Simulation summary

1. OH on α-quartz SiO2(0001) with 9.7 F per nm², coverage 0.70 per nm², intact: r2SCAN+rVV10 deformation energy of the substrate 0.06 eV, ΔE_def of the adsorbate 0.00 eV, E_int between the deformed adsorbate and surface -0.35 eV, adsorption energy contribution from nonlocal vdW correlation -0.09 eV, ΔE_ZPE on adsorption 0.06 eV, highest harmonic wavenumber of the adsorbate 3675 1/cm
2. monoclinic Ga2O3, Li_Ga center, charge +1, spin 3/2, on the Ga site with 4 O at a mean 1.84 Å, about Cs symmetry, nucleus: Ga with 4 O at 1.82 to 1.89 Å, 3.54 Å from the atom with the most spin, mean of 2 alike: PBEsol on HSE06 geometries (remark: the ground state is unsure) Voronoi spin population of the atom -0.004 electrons
3. [TeO(H3SiO4)2(OH)3]⁻ dissolved in water, octahedral, singlet, ligand bound by 2 O, protonated at O ×6; ligand, in any protonation state: silicate: ωB97M-V/SMD//B3LYP-D4 with no outer waters intrinsic atomic orbital partial charge on tellurium 2.82 e, mean q_IAO per H3SiO4 ligand -0.65 e, average intrinsic atomic orbital (IAO) charge per OH ligand -0.49 e, IAO charge on the oxo ligand -1.05 e, most positive H atomic charge (IAO) 0.430 e
4. the reaction 2 Co(iPr-amd)2(g) + 1/2 Si2Cl6(g) → Co2Si(s) + 7/2 CH3CH(CH3)NC(CH3)NC(CH3)CH3(g) + CH3CHCH2(g) + 1/2 CH3CN(g) + 3 HCl(g) + 1/2 NH3(g), iPr-amd: N,N'-diisopropylacetamidinate: optB88-vdW//rev-vdW-DF2 (remark: this method missed its lab check, putting depositions too far uphill) reaction energy (electronic) 3.05 eV, free energy of reaction, ΔG_r, at 200 °C and a partial pressure of 1 bar for each gas -2.53 eV, free energy of reaction, ΔG_r, at 300 °C and a partial pressure of 1 bar for each gas -3.55 eV, free energy of reaction, ΔG_r, at 400 °C and a partial pressure of 1 bar for each gas -4.57 eV
5. single Sb adatom on uncoated InAs(110): r2SCAN+rVV10 distance to the closest As atom at the transition state for the easiest surface hop 2.82 Å, height above the topmost atom of the clean surface at the saddle point of the lowest-barrier hop 1.21 Å, Bader charge at the transition state of the lowest-barrier hop 0.11 e, unsigned Hirshfeld spin moment of the adatom in the transition state for the easiest hop 0.39 μB
6. O-covered W(110) (0.50 ML, threefold sites, 2×1), Cl atom (in Cl3Hf; bonded to Hf, and to W of the surface) of the adsorbed product of the step HfCl4 → HfCl3* + Cl*, coverage 0.88 per nm²: r2SCAN+rVV10 (remark: the product may have lower forms) bond distance R(Cl–Hf) 2.44 Å, Cl(adsorbate)-W(surface) bond distance 2.59 Å, vertical position with respect to the top non-H surface atom prior to adsorption 1.4 Å
7. Si, Au_Si-Sb_Si associate, charge -1, spin 1/2, about Cs symmetry, nucleus: Si with 4 Si at 2.36 to 2.37 Å, 5.89 Å from the atom with the most spin, mean of 2 alike: PBEsol on HSE06 geometries Voronoi spin population of the atom 0.032 electrons
8. GeO2(110) (rutile, initially clean) following 1:2 O-to-Br exchange of 5.6 O/nm², reaction O(surface) + Br2(g) → 2 Br(surface) + 1/2 O2(g), 1.07 nm² cell: r2SCAN+rVV10 (remark: not checked against measurements; a rebuilt layer, which a real surface needn't reach; sensitive to the slab's thickness) coverage-averaged reaction energy, 0 → this coverage 0.65 eV
9. ordered Hf0.5Zr0.5O2 (Pc), C_O-La_Hf associate, polar orthorhombic phase, Hf and Zr in alternate (001) planes, charge 0, spin 1/2, on the O site with 2 Hf and 2 Zr at a mean 2.19 Å, about C1 symmetry, nucleus: Zr with 6 O at 2.05 to 2.18 Å and 1 C at 2.59 Å, 2.59 Å from the atom with the most spin: DD-PBE0 on HSE06 geometries (remark: this charge is never the stable one; the isotropic part is numerically unsure by about 3 MHz; the isotropic part lacks core polarization) ⁹¹Zr isotropic hyperfine coupling constant -33.5 MHz
10. AlN(0001) with ¾ ML of F (1 ML = one per top Al), etch step *AlF + *N + HF(g) + HF(g) → *AlF-F + *N-H + HF(g) (HF splitting its H-F bond over AlF and N, with a second HF as the proton's relay), at a site with one N that starts bonded to Al at 1.91, Al at 1.93, Al at 1.94 and Al at 1.95 Å, 1.00 nm² cell: RPBE//r2SCAN+rVV10 (remark: not checked against measurements; other bonds change too; the polar slab has an unscreened field) E_rxn (non-interacting products minus non-interacting reactants) -0.64 eV
11. gaseous FeO, name: iron monoxide: ωB97M-V//ωB97X-D3(BJ) (remark: spin-contaminated) adiabatic electron affinity 1.58 eV
12. diamond-cubic Ge (Fd-3m), Pt on Ge's site, at the measured lattice, charge -1, spin 1/2, about Cs symmetry, nucleus: Pt with 4 Ge at 2.37 to 2.39 Å, part of the defect and with the most spin: PBEsol on HSE06 geometries (remark: transition-metal guests' couplings missed their lab check; not a gapped ground state in this method; sensitive to the k-mesh; rough, as it's sensitive to the k-mesh; the orbital term is left out, and may be large) axial hyperfine parameter b for platinum-195 (defined by A∥ = a + 2b) 80.2 MHz
13. adlayer of hfac on Al/Cu-terminated θ-CuAl2(101), 1.88 nm² cell, hfac: hexafluoroacetylacetonate: RPBE//rev-vdW-DF2 (remark: not checked against measurements) mean formation energy per adsorbate at 1.1 per nm², referenced to H2O(g), CH4(g), HF(g) and H2(g) 10.89 eV, mean formation energy per adsorbate at 1.6 per nm², referenced to H2O(g), CH4(g), HF(g) and H2(g) 10.80 eV
14. In-Ga-O in the amorphous phase (In:Ga at. ratio 1:1), Ga atom (bonded to 5 O; to 4 O without the defect; 3.68 Å from the defect) at an O vacancy holding one H (charge -1; as H on metal; the missing O was bonded to 3 In and 1 Ga; nearest metals Ga at 1.9 Å, In at 2.4 Å, In at 2.6 Å, In at 2.7 Å and In at 3.1 Å): HSE06 on r2SCAN geometries (remark: such values missed their lab check; a learned potential made the glass; it may ionize in a larger cell; metals trap two of the electrons, and in HSE06 such forms are almost never as stable as charge +1; includes a lasting rearrangement of the glass; the sign means little, as η is near 1) ⁷¹Ga NMR quadrupolar coupling parameter C_Q 18.8 MHz
15. CHCCHCHCO(ads) → CHCHCCH(ads) + CO(ads) on Ir(100): optB88-vdW//rev-vdW-DF2 (remark: the same calculation in rev-vdW-DF2 missed its lab check) transition-state energy relative to the adsorbed reactant 0.37 eV
16. bare (110)-oriented RuAl surface, ordered monolayer of the sulfonic acid C6H6O3S (R-SO3H → RSO3* + ½ H2, R = phenyl), 3.99 molecules per nm², 2 per cell: r2SCAN+rVV10 on rev-vdW-DF2 geometries (remark: not checked against measurements; r2SCAN+rVV10's magnetism here may be an artefact) energy change per molecule on reaction of the gas with the uncoated surface (negative if energy is released) -2.14 eV, substrate workfunction (WF) before SAM deposition 4.81 eV
17. AlAs, Te_As-V_As associate, in its lowest form at each charge: r2SCAN (remark: the pair may not be bound; not checked against measurements) transition level (0/2+) above E_v 0.72 eV, linear pressure coefficient of ε(+2/0) − E_VBM -49 meV/GPa, pressure derivative of the (+2/0) level depth below the conduction-band minimum 29 meV/GPa
18. gaseous SiH2Br2, name: dibromosilane: binary-encounter-Bethe (BEB) theory on G0W0 levels//ωB97X-D3(BJ) (remark: not checked against measurements) Maxwellian EII rate coefficient at kT_e = 2 eV 3.1e-16 m³/s, Maxwellian EII rate coefficient at kT_e = 3 eV 2.8e-15 m³/s, Maxwellian EII rate coefficient at kT_e = 5 eV 1.9e-14 m³/s, Maxwellian EII rate coefficient at kT_e = 10 eV 9.6e-14 m³/s
19. amorphous phase of Si4O5N2, reaction Si-N + HCl → Si-Cl + H-N of one molecule with one Si-N bond, at one 1.71 Å bond picked as typical, with the attacked Si bonded to 1 O and 3 N, and the leaving N to 3 Si at angles of 113° and 119° to the bond: rev-vdW-DF2 on r2SCAN+rVV10 geometries (remark: barely checked against measurements; a learned potential made the glass; probably about 0.2 eV too low, to judge by coupled cluster on molecules; the highest of 2 saddles; the attacked bond doesn't fully break) saddle-point energy (isolated molecule + pristine glass taken as zero) 1.39 eV, activation energy relative to the molecule's lowest-energy state next to the bond 1.21 eV
20. wurtzite Al0.86B0.14N(0001) film sandwiched between two Cu(111) electrodes under short-circuit boundary conditions, 8 cation planes thick, ordered alloy with zigzag chains of the rarer cation, fcc Cu strained to fit the film, abrupt single-domain model: r2SCAN+rVV10 (remark: not checked against measurements; the electrode is strained by up to 6.1%) P_z(film center)/P_z(bulk) 99 %
21. C (Fd-3m), Ge_C-V_C associate, charge -1, spin 1/2, about C2h symmetry, nucleus: C with 4 C at 1.52 to 1.56 Å, 1.52 Å from the atom with the most spin, mean of 4 alike: r2SCAN on HSE06 geometries (remark: in a test radical the isotropic part was over 25% off the all-electron value) ¹³C Fermi contact term a -6.68 MHz, dipolar part of the ¹³C hyperfine interaction, (A∥ − A_iso)/2 1.66 MHz
22. pristine rutile SnO2(110), etch step CF4(g) → CF3 (on 1 O) + F (on 1 Sn) (CF4 breaking its C-F bond), 1.29 nm² cell: HSE06-D3(BJ)//r2SCAN+rVV10 (remark: not checked against measurements; sensitive to the slab's thickness) activation barrier relative to the adsorbed reactants 2.11 eV, transition-state energy minus the sum of the isolated reactant energies 1.78 eV, reverse barrier 3.67 eV, largest energy rise from any state to a later one on the reaction profile (overall barrier) 2.11 eV
23. one F atom on freestanding h-BN monolayer with a Stone–Thrower–Wales defect, the relaxed defect's two sides differ, and one is called the upper: r2SCAN+rVV10 (remark: bonds of the sheet break open; the atom heals the defect) zero-point correction to the barrier to pass through the sheet from where it lands (from above) 0.01 eV
24. HfO2(001) (monoclinic, fluorinated, bridging F: 7.6 nm⁻²), Br atom (bonded to H, and to Hf of the surface) of intact adsorbed HBr, coverage 0.95 per nm²: HSE06 ΔSCF on r2SCAN+rVV10 geometries (remark: its lab check passed, but had no case like this; one of several forms of this termination; the surface is metastable, as it has a lower form; at best metastable, as a reacted form is lower) Br 3d5/2 BE (vs. E_vac of the adsorbate-free surface, one-point calibration to experiment) 77.02 eV
25. adsorbed zinc cluster of 6 atoms on single-layer MoS2, unreacted with the surface: RPA@PBEsol//r2SCAN+rVV10 (remark: a larger cell may hold a lower, longer shape; not checked against measurements; its convergence wasn't tested) E_upright/heaped − E_flat 0.26 eV
26. reaction Pt(CH3)3(Cp)* → Pt(CH3)3* + (Cp)* on Si-terminated PtSi(011) (axes b < a < c) precovered with 17.7 Pt per nm², 1.58 nm² cell: rev-vdW-DF2 (remark: this method missed its lab check on clean surfaces' barriers; an adsorbed state may be short-lived; the barrier may be far too high, as the path may not begin at the reactant's lowest pose; the surface itself rearranges) transition-state energy relative to the adsorbed reactant 0.40 eV
27. thermal ALD of RhAl on Al/Rh-terminated RhAl(110) from Rh(acac)(CO)2, then AlI3, then H2, doses: 10 Pa for 2 s then 100 Pa for 10 s then 100 Pa for 10 s, with 5 s purges, acac: acetylacetonate: a mean-field microkinetic model on RPBE//rev-vdW-DF2 (worse than guessing on published processes) (remark: this model missed its lab check; the model has no sink for the precursor's carbon, so any that stays limits growth; saturation is unsure, as dense layers rebuild the surface; no growth of RhAl, with solid Al2O3 favoured; that may be false, as this functional puts deposition too far uphill; not yet steady) net Rh deposition per ALD cycle at 100 °C 0.011 atoms/nm²
28. hydroxylated bixbyite In2O3(111), OH_br density = 3.4 nm⁻² (br = bridging), reaction O-InMe(dmp)* + H2O → O-In(OH)(dmp)* + CH4 (co-reactant's ligand exchange; following O-H* + InMe2(dmp) → O-InMe(dmp)* + CH4; the grafted In is bonded to one O and one OH of the surface; dmp = 3-dimethylaminopropyl), 1.78 nm² cell: r2SCAN+rVV10 zero-point vibrational energy (ZPVE) correction to the adsorption energy of the reactant before it reacts 0.12 eV, zero-point energy correction to the reaction energy from the separated reactants to the separated products -0.01 eV
29. ordered Ga0.5Al0.5Sb (P-4m2), Cr_Al center, an ordered alloy, with the pure elements as reservoirs: rev-vdW-DF2 with HSE06 band edges (remark: not checked against measurements) formation energy with the Fermi level at midgap 2.06 eV, equilibrium charge state for a mid-gap Fermi level 0.00 e
30. In-Ga-Zn oxide (amorphous, 2:1:3 metal atomic ratio), In atom (bonded to 5 O; 2.69 Å from the defect) at interstitial H (charge +1; as a hydroxyl; nearest metals Zn at 2.4 Å, In at 2.7 Å, In at 2.7 Å, Zn at 2.9 Å and Zn at 3.0 Å): r2SCAN (remark: not checked against measurements; a learned potential made the glass; without the cell's charged background, about 0.2 eV higher per unit of positive charge; with the core hole its sign may differ) initial-state In 1s core-level binding energy shift relative to the In average in the defect-free film -0.20 eV, ΔE_B(In 1s, initial state) with respect to the same site in the defect-free cell 0.30 eV
31. H-covered 3C-SiC(001)-2×1, reaction SiH2(g) + H* → SiH3* (insertion in a surface bond) at a surface Si atom, 1.52 nm² cell: HSE06-D3(BJ)//r2SCAN+rVV10 (remark: not checked against measurements; a structure isn't fully relaxed) energy of adsorption before reaction, with negative values for bound states -1.21 eV, overall reaction energy, from the separated reactants to the product -2.80 eV
32. CO adsorbed on Si-terminated Mo3Si(110) precovered with 17.0 O per nm², 1.35 nm² cell: optB88-vdW//rev-vdW-DF2 (remark: the same calculation in rev-vdW-DF2 missed its lab check on clean surfaces; the surface itself rearranges; the layer rearranges into a lower form than its reference; the search may have missed a lower arrangement of the layer; may include a further rebuilding of the surface) adsorption energy E_ads (negative = bound) -0.84 eV, shift in adsorption energy vs. the clean surface (positive if weaker) 0.81 eV